Calculated properties

- single Ru adatom on the Cu(100) surface alloy with 25 at.% Co in the outermost layer: transition-state theory on r2SCAN+rVV10 with PBEsol's prefactor (remark: not checked against measurements; the added element's arrangement is assumed) rate per path of hopping in the easiest direction (25 °C) 8.5e-06 s⁻¹, rate per path of hopping in the easiest direction (100 °C) 0.031 s⁻¹, rate per path of hopping in the easiest direction (250 °C) 350 s⁻¹, rate per path of hopping in the easiest direction (400 °C) 62000 s⁻¹
- one adsorbed Al atom on an Ir(111) substrate: transition-state theory on PBEsol with r2SCAN+rVV10's prefactor (remark: the same calculation in r2SCAN+rVV10 missed its lab check on barriers) rate per path of hopping in the easiest direction (25 °C) 3.3e+08 s⁻¹, rate per path of hopping in the easiest direction (100 °C) 2.2e+09 s⁻¹, rate per path of hopping in the easiest direction (250 °C) 2e+10 s⁻¹, rate per path of hopping in the easiest direction (400 °C) 6.8e+10 s⁻¹
- Co/Co(0001), single adatom: transition-state theory on r2SCAN+rVV10 with RPBE's prefactor (remark: this method missed its lab check on barriers; only a scale, as the barrier is under 3 kT) rate per path of hopping in the easiest direction (25 °C) 1.9e+11 s⁻¹, rate per path of hopping in the easiest direction (100 °C) 3.2e+11 s⁻¹, rate per path of hopping in the easiest direction (250 °C) 5.8e+11 s⁻¹, rate per path of hopping in the easiest direction (400 °C) 8.1e+11 s⁻¹
- single Ta adatom on bare θ-TaN(0001), ending in Ta: transition-state theory on RPBE with rev-vdW-DF2's prefactor (remark: the same calculation in r2SCAN+rVV10 missed its lab check on barriers) rate per path of hopping in the easiest direction (25 °C) 1e+09 s⁻¹, rate per path of hopping in the easiest direction (100 °C) 4.3e+09 s⁻¹, rate per path of hopping in the easiest direction (250 °C) 2.3e+10 s⁻¹, rate per path of hopping in the easiest direction (400 °C) 5.7e+10 s⁻¹
- one adsorbed W atom on an Pd(111) substrate: transition-state theory on RPBE with PBEsol's prefactor (remark: the same calculation in r2SCAN+rVV10 missed its lab check on barriers; the program warned about an electronic state; the slab's magnetism may be an artefact; only a scale, as the barrier is under 3 kT) rate per path of hopping in the easiest direction (250 °C) 2.5e+11 s⁻¹, rate per path of hopping in the easiest direction (400 °C) 4.1e+11 s⁻¹
- a single Cu adatom on Ru(0001) under 1.5% of biaxial compression: transition-state theory on PBEsol with r2SCAN+rVV10's prefactor (remark: not checked against measurements; only a scale, as the barrier is under 3 kT) rate per path of hopping in the easiest direction (250 °C) 1.5e+11 s⁻¹, rate per path of hopping in the easiest direction (400 °C) 2.6e+11 s⁻¹
- a single Mo adatom on Mo(110) with Ge in a quarter of its top layer: transition-state theory on PBEsol with r2SCAN+rVV10's prefactor (remark: not checked against measurements; the added element's arrangement is assumed) rate per path of hopping in the easiest direction (25 °C) 0.0013 s⁻¹, rate per path of hopping in the easiest direction (100 °C) 1.4 s⁻¹, rate per path of hopping in the easiest direction (250 °C) 4200 s⁻¹, rate per path of hopping in the easiest direction (400 °C) 350000 s⁻¹
- single Ru atom adsorbed on the Rh(111) surface at 1/4 ML C coverage: transition-state theory on RPBE (remark: not checked against measurements; the adatom is metastable, as it's lower once it enters or rearranges the surface; the added element's arrangement is assumed; the prefactor is assumed, and may be tenfold off) rate per path of hopping in the easiest direction (25 °C) 8.1e-18 s⁻¹, rate per path of hopping in the easiest direction (100 °C) 1e-11 s⁻¹, rate per path of hopping in the easiest direction (250 °C) 0.00010 s⁻¹, rate per path of hopping in the easiest direction (400 °C) 0.81 s⁻¹
- a single Ru adatom on Pt(111): transition-state theory on PBEsol with r2SCAN+rVV10's prefactor (remark: the same calculation in r2SCAN+rVV10 missed its lab check on barriers) rate per path of hopping in the easiest direction (25 °C) 8.2e+07 s⁻¹, rate per path of hopping in the easiest direction (100 °C) 6.7e+08 s⁻¹, rate per path of hopping in the easiest direction (250 °C) 7.3e+09 s⁻¹, rate per path of hopping in the easiest direction (400 °C) 2.8e+10 s⁻¹
- a single Ag adatom on bare NiSi(010), in the setting Pnma, whose b is the shortest axis: transition-state theory on RPBE with r2SCAN+rVV10's prefactor (remark: the same calculation in r2SCAN+rVV10 missed its lab check on barriers; the thin slab distorts; the surface is metastable, as it has a lower form; only a scale, as the barrier is under 3 kT) rate per path of hopping in the easiest direction (250 °C) 9.7e+10 s⁻¹, rate per path of hopping in the easiest direction (400 °C) 1.9e+11 s⁻¹
- isolated O atom on a single WSe2 layer: transition-state theory on PBEsol with r2SCAN+rVV10's prefactor (remark: the same calculation in r2SCAN+rVV10 missed its lab check on barriers; the saddle lies beneath the surface) rate per path of hopping in the easiest direction (25 °C) 1.4e-23 s⁻¹, rate per path of hopping in the easiest direction (100 °C) 2.5e-16 s⁻¹, rate per path of hopping in the easiest direction (250 °C) 4.6e-08 s⁻¹, rate per path of hopping in the easiest direction (400 °C) 0.0018 s⁻¹
- a single In adatom on bare TiN(100): transition-state theory on RPBE with r2SCAN+rVV10's prefactor (remark: the same calculation in r2SCAN+rVV10 missed its lab check on barriers; the program warned about an electronic state) rate per path of hopping in the easiest direction (25 °C) 8.5e+08 s⁻¹, rate per path of hopping in the easiest direction (100 °C) 3.6e+09 s⁻¹, rate per path of hopping in the easiest direction (250 °C) 1.9e+10 s⁻¹, rate per path of hopping in the easiest direction (400 °C) 4.7e+10 s⁻¹
- a single Ag adatom on monolayer MoS2: transition-state theory on PBEsol with r2SCAN+rVV10's prefactor (remark: the same calculation in r2SCAN+rVV10 missed its lab check on barriers; only a scale, as the barrier is under 3 kT) rate per path of hopping in the easiest direction (25 °C) 4.8e+10 s⁻¹, rate per path of hopping in the easiest direction (100 °C) 8.6e+10 s⁻¹, rate per path of hopping in the easiest direction (250 °C) 1.7e+11 s⁻¹, rate per path of hopping in the easiest direction (400 °C) 2.4e+11 s⁻¹
- a single Al adatom on Si(100)-(2×1), with one H on each dimer atom: transition-state theory on HSE06//r2SCAN+rVV10 with r2SCAN+rVV10's prefactor (remark: the same calculation in r2SCAN+rVV10 missed its lab check on barriers; may depend on the cell and k-mesh; only a scale, as the barrier is under 3 kT) rate per path of hopping in the easiest direction (250 °C) 2.8e+11 s⁻¹, rate per path of hopping in the easiest direction (400 °C) 4.6e+11 s⁻¹
- lone Cu ad-atom directly on TiC(100), with no layer in between: transition-state theory on rev-vdW-DF2 with r2SCAN+rVV10's prefactor (remark: the same calculation in r2SCAN+rVV10 missed its lab check on barriers) rate per path of hopping in the easiest direction (25 °C) 1e+08 s⁻¹, rate per path of hopping in the easiest direction (100 °C) 5.8e+08 s⁻¹, rate per path of hopping in the easiest direction (250 °C) 4.3e+09 s⁻¹, rate per path of hopping in the easiest direction (400 °C) 1.3e+10 s⁻¹
- one adsorbed Ru atom on an Nb(100) substrate: transition-state theory on r2SCAN+rVV10 (remark: this method missed its lab check on barriers; the program warned about an electronic state) rate per path of hopping in the easiest direction (25 °C) 1.6e-12 s⁻¹, rate per path of hopping in the easiest direction (100 °C) 1.3e-07 s⁻¹, rate per path of hopping in the easiest direction (250 °C) 0.048 s⁻¹, rate per path of hopping in the easiest direction (400 °C) 60 s⁻¹